DFT results

We ran r2SCAN+rVV10 on the Mo/o-Hf₀.₅Zr₀.₅O₂/Mo stack in short circuit ((001)-oriented Pca2_1 film, (110)-oriented metal) (8 cation planes thick, ordered alloy, bcc Mo strained to fit the film, abrupt single-domain model, polarization counted from cubic fluorite, with W in place of the metal of the electrode's first plane at its top interface, polarized toward the top interface, at the interface that the polarization points away from) (remark: not checked against measurements) and found that its 2D density of O(film)···Mo(electrode) close contacts is 18.9 per nm², its shortest distance from a film oxygen atom to an electrode molybdenum atom is 2.07 Å, its mean separation of film O and electrode Mo atoms in contact across the interface is 2.18 Å, its 2D density of Hf(film)···Mo(electrode) close contacts is 12.6 per nm², its shortest distance from a film hafnium atom to an electrode molybdenum atom is 2.95 Å and its mean separation of film Hf and electrode Mo atoms in contact across the interface is 3.42 Å.